SnCuLa2S5 in Cmc21, orthorhombic by r2SCAN => mean Bader charge (La) 1.90 e, mean Bader charge (Cu) 0.50 e, mean Bader charge (Sn) 1.30 e, mean Bader charge (S) -1.12 e
Ga2PdNi5 in Pbam, orthorhombic by r2SCAN => mean Bader charge (Ni) -0.10 e, mean Bader charge (Pd) -0.54 e, mean Bader charge (Ga) 0.51 e